Calculated properties

compound	case	method	remark	result
Pd-for-Ta substitution in amorphous Ta₃₉Al₁₄N₄₇	mean across local environments, one per site	RPBE on r2SCAN geometries	not checked against measurements; a learned potential made the glass; some hops differ from the host atom's; some hops don't start from their lowest state; sites were chosen for an easy hop of the host's atom	dopant–vacancy pair binding energy, adjacent Ta vacancy, positive if attractive -0.56 eV; difference in vacancy-mediated diffusion activation energy from Ta self-diffusion, taken as barrier difference less vacancy binding energy -0.43 eV
Sn-for-Ta substitution in amorphous Ta₅₀N₃₂O₁₈	mean across local environments, one per site	r2SCAN	not checked against measurements; a learned potential made the glass; some hops differ from the host atom's; sites were chosen for an easy hop of the host's atom	dopant–vacancy pair binding energy, adjacent Ta vacancy, positive if attractive 0.28 eV
Sb-for-Ta substitution in amorphous Ta₄N₅	mean across local environments, one per site	PBEsol on r2SCAN geometries	not checked against measurements; a learned potential made the glass; some hops differ from the host atom's; some hops don't start from their lowest state; sites were chosen for an easy hop of the host's atom	dopant–vacancy pair binding energy, adjacent Ta vacancy, positive if attractive 0.07 eV
Nb-for-Ta substitution in amorphous Ir₄₅Ta₅₅	mean across local environments, one per site	r2SCAN	not checked against measurements; a learned potential made the glass; only 2 sites gave a value; sites were chosen for an easy hop of the host's atom	dopant–vacancy pair binding energy, adjacent Ta vacancy, positive if attractive 0.09 eV; Em into a neighbouring V_Ta 0.46 eV
Hf-for-Ta substitution in amorphous TaC	mean across local environments, one per site	r2SCAN	not checked against measurements; a learned potential made the glass; some hops don't start from their lowest state; sites were chosen for an easy hop of the host's atom	dopant–vacancy pair binding energy, adjacent Ta vacancy, positive if attractive 0.29 eV; Em into a neighbouring V_Ta 1.09 eV; difference in vacancy-mediated diffusion activation energy from Ta self-diffusion, taken as barrier difference less vacancy binding energy -0.63 eV
Bi-for-Ta substitution in amorphous Ni₅₀Ta₅₀	mean across local environments, one per site	r2SCAN	not checked against measurements; a learned potential made the glass; only 2 sites gave a value; sites were chosen for an easy hop of the host's atom	dopant–vacancy pair binding energy, adjacent Ta vacancy, positive if attractive 1.01 eV
Sb-for-Ta substitution in amorphous Ni₅₀Ta₅₀	mean across local environments, one per site	RPBE on r2SCAN geometries	not checked against measurements; a learned potential made the glass; only 2 sites gave a value; sites were chosen for an easy hop of the host's atom	dopant–vacancy pair binding energy, adjacent Ta vacancy, positive if attractive 0.62 eV; Em into a neighbouring V_Ta 0.37 eV
La-for-Ta substitution in amorphous Ta₄N	mean across local environments, one per site	r2SCAN	not checked against measurements; a learned potential made the glass; only 1 site gave a value; sites were chosen for an easy hop of the host's atom	dopant–vacancy pair binding energy, adjacent Ta vacancy, positive if attractive -0.07 eV; Em into a neighbouring V_Ta 0.05 eV; difference in vacancy-mediated diffusion activation energy from Ta self-diffusion, taken as barrier difference less vacancy binding energy -1.44 eV